## MgPb3Sr2 (Cm)
r2SCAN results
density: 6.983 g/cm³
mean distance to the nearest neighbour: 3.143 Å
lattice constant a: 12.09 Å
lattice constant b: 4.924 Å
lattice constant c: 8.106 Å
β of the conventional cell: 126.0 °

## diyttrium trisulfide (Fddd)
PBEsol results
onset of strong absorption (10 per μm): 2.467 eV
reflectance at 589 nm: 26.66 %
refractive index at 589 nm: 3.134
extinction coefficient at 589 nm: 0.034
refractive index at 193 nm: 2.270
extinction coefficient at 193 nm: 1.760
experimental value: Y2S3 (P21/m): refractive index 2.61 (at 589 nm, only one index listed)